DFT results

Formula, Space group, System, Method, Remark, Net magnetic moment [μB per atom]
CaLaCo4P4, P4/mmm, "(101) surface, 14.2 Å film", vdW-DF-C09, -, 0.10
(101̄0) MoCo₅ surface, No. 189, 3.8 Å film, vdW-DF2, -, 1.03
(0001) RhNi₃ surface, No. 194, 6.1 Å film, GGA-PBEsol, -, 0.77
(101) Mn₂NiAl₃ surface, No. 123, 8.0 Å film, HSE, -, 1.16
(100) Ca₂CuF₈ surface, No. 12, 4.4 Å film, PBEsol+D3(BJ), -, 0.09
(001) V₂MoGe₆ surface, No. 21, 6.6 Å film, HSE, -, 0.43
KV₂Br₆, No. 162, -, r²SCAN, -, 0.56
FeBi2, I4/mcm, -, HSE, -, 0.92
GdS2, P21/c, "(001) surface, 11.6 Å film", HISS, -, 2.33
NpRh3, R-3m, -, SOGGA, doubtful: the cell isn't fully relaxed, 0.00
(100) Cu₂Ru₃O₈ surface, No. 12, 14.1 Å film, r²SCAN, -, 0.15
(110) L21 NbCo₂Ga surface, -, 6.2 Å film, r²SCAN, -, 0.33
FePtCu, No. 44, -, GGA-PBEsol, -, 1.08
Rb₂NaMnF₆, No. 139, -, GGA-PBEsol, -, 0.40
(110) Mn₂Au₃Al surface, No. 99, 9.5 Å film, GGA-PBEsol, -, 1.36
lithium hexachloroiridate(IV) (Li₂IrCl₆), No. 148, -, rMS-RPBEl, -, 0.11
(100) EuPdGe₃ surface, No. 107, 6.6 Å film, r²SCAN, -, 1.42
(101̄0) Fe₃Sn surface, No. 194, 13.9 Å film, GGA-PBEsol, -, 1.64
MgZnO₂, -, "film, in (001) orientation,, about 12 Å thick ({110} on the underlying cubic axes), with Cu for the outermost Zn", r²SCAN+D3(BJ), -, 0.12
Mn₂SeSO₈, No. 38, -, BLYP+U, -, 0.83
(101̄1) Ti₂Cr₂C₃ surface, No. 166, 7.6 Å film, GGA-PBEsol, -, 0.17
(010) Ba₂CoN₂ surface, No. 12, 8.4 Å film, GGA-PBEsol, -, 0.29
(100) CaNi₂O₅ surface, No. 59, 3.6 Å film, vdW-DF2, -, 0.25
CoPt, P4/nmm, "(001) surface, 21.7 Å film", HSE, "doubtful: the cells may be in different spin or electronic states, so their differences needn't come from the stated change", 1.18